| compound | space group | method | remark | result |
|---|---|---|---|---|
| BaAuSb | P6_3/mmc, #194 | r²SCAN + spin-orbit coupling | The undoped crystal's own electrons and holes change the coefficient by 10 μV/K or more up to 10²⁰ per cm³ at 300 K, up to 10²⁰ at 600 K and up to 10²⁰ at 900 K, and the second set's often at heavier doping and lower temperature too. Those values, of which some even have their sign reversed, hang on the overlap, and on giving electrons and holes the same relaxation time. r2SCAN can close a real gap | undoped conductivity over relaxation time (a, 300 K) 22 ×10¹⁸ per Ω m s; undoped conductivity over relaxation time (a, 600 K) 26 ×10¹⁸ per Ω m s; undoped conductivity over relaxation time (a, 900 K) 31 ×10¹⁸ per Ω m s; undoped conductivity over relaxation time (c, 300 K) 1.6 ×10¹⁸ per Ω m s; undoped conductivity over relaxation time (c, 600 K) 2.1 ×10¹⁸ per Ω m s; undoped conductivity over relaxation time (c, 900 K) 2.9 ×10¹⁸ per Ω m s |
| V2MoO8 | C2/m, #12 | r²SCAN + spin-orbit coupling | The undoped crystal's own electrons and holes change the coefficient by 10 μV/K or more up to 10²⁰ per cm³ at 300 K, up to 10²¹ at 600 K and up to 10²¹ at 900 K, and the second set's often at heavier doping and lower temperature too. Those values, of which some even have their sign reversed, hang on the gap, and on giving electrons and holes the same relaxation time. r2SCAN usually makes a gap too narrow. HSE06 gives these bands a gap of 0.82 eV | undoped conductivity over relaxation time (300 K) 0.91 ×10¹⁸ per Ω m s; undoped conductivity over relaxation time (600 K) 4.8 ×10¹⁸ per Ω m s; undoped conductivity over relaxation time (900 K) 9.4 ×10¹⁸ per Ω m s |
| Zn2Sn2As3N | C2, #5 | r²SCAN + spin-orbit coupling | The undoped crystal's own electrons and holes change the coefficient by 10 μV/K or more up to 10¹⁹ per cm³ at 300 K, up to 10²⁰ at 600 K and up to 10²⁰ at 900 K, and the second set's often at heavier doping and lower temperature too. Those values, of which some even have their sign reversed, hang on the gap, and on giving electrons and holes the same relaxation time. r2SCAN usually makes a gap too narrow. HSE06 gives these bands a gap of 0.27 eV | undoped conductivity over relaxation time (best conducting, 300 K) 1.1 ×10¹⁸ per Ω m s; undoped conductivity over relaxation time (best conducting, 600 K) 2.9 ×10¹⁸ per Ω m s; undoped conductivity over relaxation time (best conducting, 900 K) 5.1 ×10¹⁸ per Ω m s; undoped conductivity over relaxation time (second, 300 K) 0.43 ×10¹⁸ per Ω m s; undoped conductivity over relaxation time (second, 600 K) 1.3 ×10¹⁸ per Ω m s; undoped conductivity over relaxation time (second, 900 K) 2.6 ×10¹⁸ per Ω m s |
| PdS2 | C2/m | HSE06 + spin-orbit coupling | - | undoped conductivity over relaxation time (600 K) 0.0034 ×10¹⁸ per Ω m s; undoped conductivity over relaxation time (900 K) 0.091 ×10¹⁸ per Ω m s |
| AgInF4 | P2_1/c, #14 | r²SCAN + spin-orbit coupling | The undoped crystal's own electrons and holes change the coefficient by 10 μV/K or more up to 10¹⁸ per cm³ at 900 K, and the second set's often at heavier doping and lower temperature too. Those values hang on the gap, and on giving electrons and holes the same relaxation time. r2SCAN usually makes a gap too narrow. HSE06 gives these bands a gap of 2.61 eV; The holes are so heavy that they may hop rather than move in bands, which the calculation assumes | undoped conductivity over relaxation time (best conducting, 900 K) 0.010 ×10¹⁸ per Ω m s; undoped conductivity over relaxation time (second, 900 K) 0.010 ×10¹⁸ per Ω m s; undoped conductivity over relaxation time (third, 900 K) 0.0092 ×10¹⁸ per Ω m s |
| ZrSn2Se4 | Pbam, #55 | HSE06 + spin-orbit coupling | - | undoped conductivity over relaxation time (600 K) 0.00074 ×10¹⁸ per Ω m s; undoped conductivity over relaxation time (900 K) 0.030 ×10¹⁸ per Ω m s |
| monoclinic CoSb2 | P2_1/c, #14 | HSE06 + spin-orbit coupling | - | undoped conductivity over relaxation time (best conducting, 300 K) 57 ×10¹⁸ per Ω m s; undoped conductivity over relaxation time (best conducting, 600 K) 66 ×10¹⁸ per Ω m s; undoped conductivity over relaxation time (best conducting, 900 K) 77 ×10¹⁸ per Ω m s; undoped conductivity over relaxation time (second, 300 K) 28 ×10¹⁸ per Ω m s; undoped conductivity over relaxation time (second, 600 K) 37 ×10¹⁸ per Ω m s; undoped conductivity over relaxation time (second, 900 K) 48 ×10¹⁸ per Ω m s |
| InGa2Sb3 | Cc | HSE06 + spin-orbit coupling | - | undoped conductivity over relaxation time (300 K) 0.00032 ×10¹⁸ per Ω m s; undoped conductivity over relaxation time (600 K) 0.043 ×10¹⁸ per Ω m s; undoped conductivity over relaxation time (900 K) 0.27 ×10¹⁸ per Ω m s |